Simulation summary

Formula	Case	Functional	Remark	Result
vacant As site close to the coherent, pseudomorphic In0.5Ga0.5As/InP(001) interface	in the In0.5Ga0.5As, 3.7 Å away from interface 1, site bonded to 2 gallium and 2 indium atoms	TASK	one site in one model; one charge is only metastable; not converged with the cell's size; the same calculation in HSE06 missed its lab check	-1/-2 trap level above the In0.5Ga0.5As valence band edge 1.13 eV
As_Ga near the Al2O3/In0.5Ga0.5As(001) heterointerface on the cation-terminated face	depth 9.3 Å in In0.5Ga0.5As from interface 2, between its lower cation-terminated (001) face and Al2O3	HISS	one site in one model; the same calculation in HSE06 missed its lab check	+2/+1 trap level above the In0.5Ga0.5As valence band edge 0.28 eV; +1/0 trap level above the In0.5Ga0.5As valence band edge 0.62 eV
vacant As site close to the coherent, pseudomorphic In0.5Al0.5As/In0.5Ga0.5As(001) interface	in the In0.5Ga0.5As, 9.5 Å away from interface 2, site bonded to 2 gallium and 2 indium atoms	DFT-r2SCAN	one site in one model; one charge is only metastable; the defect moves or rebonds away from this site; not converged with the cell's size; the same calculation in HSE06 missed its lab check	-1/-3 trap level above the In0.5Ga0.5As valence band edge 0.81 eV; -2/-3 trap level above the In0.5Ga0.5As valence band edge 0.75 eV